Simulation summary

MACE-MPA-0 (machine-learned potential) run on Mg2SiO4 (Cmc21), Ir substituting for Mg (4-fold site), 1 in 12 finished: substitutional energy = 6.90 eV
GGA-PBEsol run on Fe2SrNAs (Cmcm, No. 63), Ni substituting for As (NiAs), 1 in every 6 substituted (remark: doubtful: the cells may be in different spin or electronic states, so their differences needn't come from the stated change) finished: substitutional energy = 2.13 eV
MS1 run on Cu4FeS4 (I-42m, No. 121), Sn substituting for Fe (SnFe), 1 in every 4 substituted (remark: doubtful: it includes the strain energy of another functional's geometry) finished: substitutional energy = 1.84 eV
vdW-DF2 run on AlAu2Hf (Fm-3m, No. 225), Zn substituting for Au (ZnAu), 1 in every 16 substituted (remark: doubtful) finished: substitutional energy = 0.89 eV
HSE run on SrAl2S4 (strontium thioaluminate) (Cccm, No. 66), Sn substituting for Al (SnAl), 1 in every 12 substituted (remark: doubtful: it includes the strain energy of another functional's geometry) finished: substitutional energy = 3.41 eV
r2SCAN+D3(BJ) run on 6R-tantalum diselenide, I substituting for Se (ISe) (site 3 of 4), 1 in every 16 substituted finished: substitutional energy = 0.14 eV
HSE06+D3(BJ) run on Sn4ZrS2Se8 (P3m1, No. 156), Te substituting for Se (TeSe) (site 5 of 8), 1 in every 24 substituted (remark: doubtful: it includes the strain energy of another functional's geometry) finished: substitutional energy = 0.65 eV
MS0 run on thortveitite (scandium disilicate) (C2/m, No. 12), As substituting for Sc (AsSc), 1 in every 8 substituted (remark: doubtful: it includes the strain energy of another functional's geometry) finished: substitutional energy = 7.84 eV
HSE run on ordered TiTa0.5Nb0.5C2 (Pmmm, No. 47), N substituting for C (NC) (next to 2 Ta and 4 Ti), 1 in every 16 substituted finished: substitutional energy = -1.34 eV
TM run on Cd2ZnTe3 (P1), Cu substituting for Zn (site 2 of 2), 1 in 4 (remark: doubtful: it includes the strain energy of another functional's geometry) finished: substitutional energy = 1.19 eV
MACE-MPA-0 (machine-learned potential) run on NiAs-type scandium monotelluride (P6_3/mmc, No. 194), Mn substituting for Sc (MnSc), 1 in every 18 substituted finished: substitutional energy = 2.06 eV
r2SCAN+D3(BJ) run on ScGeTaO6 (P4_2nm, No. 102), Hf substituting for Sc (HfSc), 1 in every 4 substituted finished: substitutional energy = 0.98 eV